At the r²SCAN+U level, CuCo<sub>3</sub>P<sub>4</sub>O<sub>16</sub> (space group Pm) (T/K = 600) shows a median v<sub>g</sub> of heat-carrying phonons along the direction of lowest κ of 1.9 km/s and a median τ<sub>ph</sub> (heat carriers, lowest-κ direction) of 2.3 ps.
At the r²SCAN+rVV10 level, AlIn<sub>7</sub>As<sub>8</sub> (space group F-43m) shows a frequency of the highest phonon mode of 331 1/cm, a highest long-wavelength LO phonon frequency ω<sub>LO</sub> of 327 1/cm, a mean vibrational frequency of 158 1/cm, a Debye temperature from the mean lattice vibrational frequency of 303 K, a widest gap in the phonon density of states of 72 1/cm and a zero-point energy correction of 29.3 meV/atom.
At the r²SCAN with spin–orbit coupling level, mobile electrons in BaZrAs<sub>2</sub>O<sub>8</sub> (space group C2/m) shows a maximum power factor divided by relaxation time at 300 K of 7.5 ×10¹⁰ W/(m K² s), a maximum power factor divided by relaxation time at 600 K of 14 ×10¹⁰ W/(m K² s) and a maximum power factor divided by relaxation time at 900 K of 20 ×10¹⁰ W/(m K² s).
At the DFT-r2SCAN level, Mg6Ni16Si7 (space group Fm-3m) shows a dν/dP of the highest-wavenumber mode of 4.9 cm-1/GPa, a mode Grüneisen parameter γ(ω<sub>max</sub>) of 1.87, a lowest mode gamma of vibrations at 50 cm-1 or higher of 0.9 and a K<sub>0</sub> of 165 GPa.
At the DFT-r2SCAN level, SrPd4F12 (space group Im-3) (remark: has imaginary modes; may be too low, without LO-TO splitting) shows a frequency of the highest phonon mode of 549 1/cm.
According to r²SCAN+rVV10, Sn<sub>2</sub>SeS<sub>3</sub> (space group Cm) (T/K = 300) has a κ<sub>L</sub> of 8.2 W m⁻¹ K⁻¹, a lattice contribution to thermal conductivity in the isotopically pure limit of 8.4 W m⁻¹ K⁻¹, a polycrystalline lattice thermal conductivity (100 nm grain size) of 4.8 W m⁻¹ K⁻¹, a lattice component of thermal diffusivity of 5.2 mm²/s, an isochoric heat capacity Cv of 1.59 MJ/(m³ K) and a C<sub>v</sub>-weighted anharmonic phonon linewidth as % of frequency of 2.0.
According to DFT-r2SCAN, Ta<sub>2</sub>CuO<sub>6</sub> (space group P-1) has a per-axis rms displacement of Cu atoms from equilibrium at 298 K of 0.090 Å, a per-axis rms displacement of Ta atoms from equilibrium at 298 K of 0.061 Å and a per-axis rms displacement of O atoms from equilibrium at 298 K of 0.086 Å.
At the DFT-r2SCAN level, Cu<sub>2</sub>Ti (space group Cmcm) shows a mean vibrational wavenumber of the Ti sublattice of 222 1/cm and a mean vibrational wavenumber of the Cu sublattice of 164 1/cm.